Formula; Symmetry; System; Functional; Result; measured
palladium selenide Pd7Se2; P2_1/c; -; r2SCAN meta-GGA; "modulus of elasticity in shear 33 GPa; Young modulus 92 GPa"; -
W3O5(PO4)2; P2_1/c; -; r²SCAN+rVV10; ωp,max/ωp,mid 1.3; -
ScAlO3; Pnma; temperature: 300; Boltzmann equation in PET-MAD, on a structure that the potential relaxed and DFT didn't; "MLIP-BTE fraction of phonon thermal conductivity arising from intermode tunneling at 300 K 5.88 %; relative contribution of four-phonon processes to the scattering of heat-carrying modes at 300 K, from the Boltzmann transport equation with a machine-learned potential 5.2 %; κ-weighted median phonon MFP (MLIP, BTE, 300 K) 36.9 nm; κ_lat (a axis, 300 K, MLIP-BTE) 11.40 W m⁻¹ K⁻¹; κL along b at 300 K (BTE, MLIP) 11.21 W m⁻¹ K⁻¹; phonon thermal conductivity along the c axis at 300 K from the BTE with an ML potential 12.93 W m⁻¹ K⁻¹"; -
Zn2AsN3; Imm2; temperature: 300; HSE06 hybrid DFT; HSE06 lattice thermal conductivity κ_lat in the c direction at 300 K from the phonon Boltzmann equation 37.89 W m⁻¹ K⁻¹; -
hafnium titanium nitride Hf2TiN2; C2/m; -; r2SCAN meta-GGA; enthalpy of formation -1.61 eV per atom; -
Ti-Al compound TiAl3; I4/mmm; -; r2SCAN meta-GGA; volume 15.6 Å3/atom; -
In2SnTa2O6; R-3; -; r²SCAN+rVV10; magnetic moment 0.00 μB per atom; -
ordered ZnSe0.25S0.75; P-43m; -; an optimally tuned hybrid (PBE-based, with a spin-orbit correction); calculated direct–fundamental bandgap difference (optimally tuned hybrid functional) 0.00 eV; -
thallium barium telluride Tl4BaTe3; I4/mcm; -; r²SCAN+rVV10; "modulus of elasticity in shear 12 GPa; Young modulus 32 GPa"; -
Na4Cu2GeSbS2; I4/mmm; -; vdW-DF3-opt2; enthalpy of formation -0.35 eV per atom; -
cesium germanide Cs3Ge; P1; -; r2SCAN meta-GGA; "crystallographic density Dx 2.33 g/cc; formation energy ΔEcp relative to the most competing phases 30 meV atom⁻¹; crystal binding energy relative to isolated atoms 1.61 eV per atom; electronic density of states at the Fermi level N(EF) 0.69 per eV per atom"; -
Ca2Cu9Zn8; R-3m; (10-11) surface; r2SCAN meta-GGA; specific surface energy 1.20 J/m^2; -
LaCuSbO; P4/nmm; -; r²SCAN+rVV10; enthalpy of formation -1.86 eV per atom; -
C; Fd-3m; -; r²SCAN+rVV10; enthalpy of formation 0.07 eV per atom; formation enthalpy 1.9 kJ/mol (diamond)
scandium zirconium nitride ScZrN2; P4/mmm; -; r2SCAN meta-GGA; "r2SCAN electron-phonon resistivity at 300 K in the lowest-resistivity direction 10.12 μΩ·cm; maximum-to-minimum directional resistivity ratio from the r²SCAN functional 1.09; r2SCAN electron-phonon resistivity at 77 K in the Ziman approximation 0.56 μΩ·cm; r2SCAN relative temperature coefficient of the electron-phonon resistivity, d(ln ρ)/dT, at 300 K 0.482 % per K; Drude relaxation time at 300 K (r2SCAN) 10.3 fs; Drude plasma frequency calculated with r2SCAN 6.65 eV"; -
zirconium lead telluride Zr6PbTe; Pm-3; (111)-oriented surface; r²SCAN+rVV10; vacuum work function 3.51 eV; -